[scalar-relativistic ωB97M-V] isolated system of one neutral helium atom and one neutral arsenic atom, lowest state found, classical two-body scattering using the repulsive portion of V(R), COM collision energy (remark: not checked against measurements): momentum-transfer cross section (at 100 eV) = 1.37 Å², momentum-transfer cross section (at 300 eV) = 0.660 Å², momentum-transfer cross section (at 1000 eV) = 0.247 Å², momentum-transfer cross section (at 3000 eV) = 0.0892 Å²
[scalar-relativistic LDA] isolated system of one neutral germanium atom and one neutral tungsten atom, lowest state found, classical two-body scattering using the repulsive portion of V(R), COM collision energy (remark: not checked against measurements): momentum-transfer cross section (at 100 eV) = 4.53 Å², momentum-transfer cross section (at 300 eV) = 2.92 Å², momentum-transfer cross section (at 1000 eV) = 1.66 Å², momentum-transfer cross section (at 3000 eV) = 0.937 Å²
[scalar-relativistic LDA] isolated system of one neutral gallium atom and one neutral technetium atom, lowest state found, classical two-body scattering using the repulsive portion of V(R), COM collision energy (remark: not checked against measurements): momentum-transfer cross section (at 100 eV) = 4.17 Å², momentum-transfer cross section (at 300 eV) = 2.62 Å², momentum-transfer cross section (at 1000 eV) = 1.43 Å², momentum-transfer cross section (at 3000 eV) = 0.782 Å²
[scalar-relativistic r2SCAN] an isolated pair of neutral Cr and Pb atoms, lowest electronic state found, classical scattering by the repulsive part of the potential, by centre-of-mass energy (remark: not checked against measurements): momentum-transfer cross section (at 100 eV) = 4.93 Å², momentum-transfer cross section (at 300 eV) = 3.03 Å², momentum-transfer cross section (at 1000 eV) = 1.65 Å², momentum-transfer cross section (at 3000 eV) = 0.895 Å²
[scalar-relativistic LDA] isolated system of one neutral xenon atom and one neutral rhenium atom, lowest state found, classical two-body scattering using the repulsive portion of V(R), COM collision energy (remark: not checked against measurements): momentum-transfer cross section (at 100 eV) = 5.83 Å², momentum-transfer cross section (at 300 eV) = 3.79 Å², momentum-transfer cross section (at 1000 eV) = 2.17 Å², momentum-transfer cross section (at 3000 eV) = 1.22 Å²
[scalar-relativistic LDA] an isolated pair of neutral V and Au atoms, lowest electronic state found, classical scattering by the repulsive part of the potential, by centre-of-mass energy (remark: not checked against measurements): momentum-transfer cross section (at 100 eV) = 4.27 Å², momentum-transfer cross section (at 300 eV) = 2.75 Å², momentum-transfer cross section (at 1000 eV) = 1.57 Å², momentum-transfer cross section (at 3000 eV) = 0.854 Å²
[scalar-relativistic ωB97M-V] isolated system of one neutral arsenic atom and one neutral tungsten atom, lowest state found, classical two-body scattering using the repulsive portion of V(R), COM collision energy (remark: not checked against measurements): momentum-transfer cross section (at 100 eV) = 4.71 Å², momentum-transfer cross section (at 300 eV) = 3.01 Å², momentum-transfer cross section (at 1000 eV) = 1.69 Å², momentum-transfer cross section (at 3000 eV) = 0.953 Å²
[scalar-relativistic r2SCAN] an isolated pair of neutral Ca and Cu atoms, lowest electronic state found, classical scattering by the repulsive part of the potential, by centre-of-mass energy (remark: not checked against measurements): momentum-transfer cross section (at 100 eV) = 3.19 Å², momentum-transfer cross section (at 300 eV) = 1.90 Å², momentum-transfer cross section (at 1000 eV) = 1.01 Å², momentum-transfer cross section (at 3000 eV) = 0.506 Å²
[scalar-relativistic LDA] isolated system of one neutral nitrogen atom and one neutral lutetium atom, lowest state found, classical two-body scattering using the repulsive portion of V(R), COM collision energy (remark: not checked against measurements): momentum-transfer cross section (at 100 eV) = 2.56 Å², momentum-transfer cross section (at 300 eV) = 1.61 Å², momentum-transfer cross section (at 1000 eV) = 0.831 Å², momentum-transfer cross section (at 3000 eV) = 0.398 Å²
[scalar-relativistic r2SCAN] isolated system of one neutral fluorine atom and one neutral bromine atom, lowest state found, classical two-body scattering using the repulsive portion of V(R), COM collision energy (remark: not checked against measurements): momentum-transfer cross section (at 100 eV) = 2.61 Å², momentum-transfer cross section (at 300 eV) = 1.61 Å², momentum-transfer cross section (at 1000 eV) = 0.774 Å², momentum-transfer cross section (at 3000 eV) = 0.347 Å²
[scalar-relativistic MP2] isolated system of one neutral oxygen atom and one neutral chlorine atom, lowest state found, classical two-body scattering using the repulsive portion of V(R), COM collision energy (remark: not checked against measurements): momentum-transfer cross section (at 100 eV) = 2.01 Å², momentum-transfer cross section (at 300 eV) = 1.20 Å², momentum-transfer cross section (at 1000 eV) = 0.505 Å², momentum-transfer cross section (at 3000 eV) = 0.200 Å²
[scalar-relativistic CCSD(T)] isolated system of one neutral chromium atom and one neutral technetium atom, lowest state found, classical two-body scattering using the repulsive portion of V(R), COM collision energy (remark: not checked against measurements; less sure, as one determinant describes the pair poorly): momentum-transfer cross section (at 100 eV) = 3.52 Å², momentum-transfer cross section (at 300 eV) = 2.32 Å², momentum-transfer cross section (at 1000 eV) = 1.35 Å², momentum-transfer cross section (at 3000 eV) = 0.701 Å²
[scalar-relativistic ωB97M-V] isolated system of one neutral germanium atom and one neutral iridium atom, lowest state found, classical two-body scattering using the repulsive portion of V(R), COM collision energy (remark: not checked against measurements): momentum-transfer cross section (at 100 eV) = 4.60 Å², momentum-transfer cross section (at 300 eV) = 3.01 Å², momentum-transfer cross section (at 1000 eV) = 1.71 Å², momentum-transfer cross section (at 3000 eV) = 0.960 Å²
[scalar-relativistic LDA] isolated system of one neutral helium atom and one neutral lead atom, lowest state found, classical two-body scattering using the repulsive portion of V(R), COM collision energy (remark: not checked against measurements): momentum-transfer cross section (at 100 eV) = 1.95 Å², momentum-transfer cross section (at 300 eV) = 1.00 Å², momentum-transfer cross section (at 1000 eV) = 0.428 Å², momentum-transfer cross section (at 3000 eV) = 0.170 Å²
[scalar-relativistic MP2] an isolated pair of neutral B and Na atoms, lowest electronic state found, classical scattering by the repulsive part of the potential, by centre-of-mass energy (remark: not checked against measurements): momentum-transfer cross section (at 100 eV) = 1.43 Å², momentum-transfer cross section (at 300 eV) = 0.721 Å², momentum-transfer cross section (at 1000 eV) = 0.273 Å², momentum-transfer cross section (at 3000 eV) = 0.0877 Å²
[scalar-relativistic r2SCAN] isolated system of one neutral nickel atom and one neutral arsenic atom, lowest state found, classical two-body scattering using the repulsive portion of V(R), COM collision energy (remark: not checked against measurements): momentum-transfer cross section (at 100 eV) = 3.55 Å², momentum-transfer cross section (at 300 eV) = 2.29 Å², momentum-transfer cross section (at 1000 eV) = 1.25 Å², momentum-transfer cross section (at 3000 eV) = 0.631 Å²
[scalar-relativistic MP2] isolated system of one neutral germanium atom and one neutral strontium atom, lowest state found, classical two-body scattering using the repulsive portion of V(R), COM collision energy (remark: not checked against measurements): momentum-transfer cross section (at 100 eV) = 4.43 Å², momentum-transfer cross section (at 300 eV) = 2.66 Å², momentum-transfer cross section (at 1000 eV) = 1.43 Å², momentum-transfer cross section (at 3000 eV) = 0.758 Å²
[scalar-relativistic Hartree-Fock] isolated system of one neutral carbon atom and one neutral rhodium atom, lowest state found, classical two-body scattering using the repulsive portion of V(R), COM collision energy (remark: not checked against measurements): momentum-transfer cross section (at 100 eV) = 2.30 Å², momentum-transfer cross section (at 300 eV) = 1.44 Å², momentum-transfer cross section (at 1000 eV) = 0.697 Å², momentum-transfer cross section (at 3000 eV) = 0.307 Å²
[scalar-relativistic LDA] isolated system of one neutral chlorine atom and one neutral selenium atom, lowest state found, classical two-body scattering using the repulsive portion of V(R), COM collision energy (remark: not checked against measurements): momentum-transfer cross section (at 100 eV) = 3.73 Å², momentum-transfer cross section (at 300 eV) = 2.19 Å², momentum-transfer cross section (at 1000 eV) = 1.08 Å², momentum-transfer cross section (at 3000 eV) = 0.518 Å²
[scalar-relativistic r2SCAN] isolated system of one neutral aluminum atom and one neutral technetium atom, lowest state found, classical two-body scattering using the repulsive portion of V(R), COM collision energy (remark: not checked against measurements): momentum-transfer cross section (at 100 eV) = 3.65 Å², momentum-transfer cross section (at 300 eV) = 2.18 Å², momentum-transfer cross section (at 1000 eV) = 1.06 Å², momentum-transfer cross section (at 3000 eV) = 0.507 Å²
[scalar-relativistic ωB97M-V] isolated system of one neutral gallium atom and one neutral palladium atom, lowest state found, classical two-body scattering using the repulsive portion of V(R), COM collision energy (remark: not checked against measurements): momentum-transfer cross section (at 100 eV) = 4.33 Å², momentum-transfer cross section (at 300 eV) = 2.77 Å², momentum-transfer cross section (at 1000 eV) = 1.49 Å², momentum-transfer cross section (at 3000 eV) = 0.805 Å²
[scalar-relativistic PBE0] isolated system of one neutral oxygen atom and one neutral lead atom, lowest state found, classical two-body scattering using the repulsive portion of V(R), COM collision energy (remark: not checked against measurements): momentum-transfer cross section (at 100 eV) = 3.34 Å², momentum-transfer cross section (at 300 eV) = 2.02 Å², momentum-transfer cross section (at 1000 eV) = 1.03 Å², momentum-transfer cross section (at 3000 eV) = 0.496 Å²
[scalar-relativistic CCSD(T)] an isolated pair of neutral Mn and Hf atoms, lowest electronic state found, classical scattering by the repulsive part of the potential, by centre-of-mass energy (remark: not checked against measurements; less sure, as one determinant describes the pair poorly): momentum-transfer cross section (at 100 eV) = 3.79 Å², momentum-transfer cross section (at 300 eV) = 2.52 Å²
[scalar-relativistic ωB97M-V] isolated system of one neutral strontium atom and one neutral lead atom, lowest state found, classical two-body scattering using the repulsive portion of V(R), COM collision energy (remark: not checked against measurements): momentum-transfer cross section (at 100 eV) = 5.80 Å², momentum-transfer cross section (at 300 eV) = 3.62 Å², momentum-transfer cross section (at 1000 eV) = 2.05 Å², momentum-transfer cross section (at 3000 eV) = 1.12 Å²